r2SCAN+D3(BJ) run on TiMoS2Se2 (space group P3m1), As substituting for Se (next to 3 Ti), 1 in 8 finished: lattice parameter a = 3.300 Å, lattice parameter c = 12.48 Å, average distance from the dopant site to its 3 nearest neighbors = 2.637 Å, relative change in volume per atom = -0.780 %
PBEsol run on CdSnS2 (space group P4/mmm) finished: lattice parameter a = 3.930 Å, lattice parameter c = 5.551 Å, theoretical density = 5.717 g/cm³, mean nearest-neighbour distance = 2.776 Å, shortest interatomic distance = 2.776 Å